Computed values

Formula  Symmetry  Case  Functional  Workfunction [eV]
Sr3Cu2Ge3  #63  (001) surface plane, 7.9 Å thick film  DFT (PBEsol)  3.68
NiSnBi  -  (11-20) film, about 8 Å thick (on the ordered crystal's own axes)  optPBE-vdW  4.49
Ti2W2CN  #119  (100) surface plane, 4.2 Å thick film  vdW-DF  3.50
NbRu3  #194  (0001) surface plane, 6.5 Å thick film  rMS-RPBEl  4.39
V3Ir  #225  (110) surface plane, 4.2 Å thick film  GAM  4.45
Ca3IrAl3Si2  P-62m  (10-10) surface, 11.8 Å film  r2SCAN+rVV10  2.98
BaZnAl3  #119  (100) surface plane, 13.4 Å thick film  r2SCAN+SOC  3.50
SnSi3C  Imm2  (010) surface, 5.6 Å film  r2SCAN+SOC  4.57